DFT results

formula & space group & method & electronic density of states near the Fermi level (within about 0.2 eV) [states/eV per atom] \\
\hline
rhombohedral Ag$_3$Cu$_3$Sn$_2$ & R3m & revPBE & 0.226 \\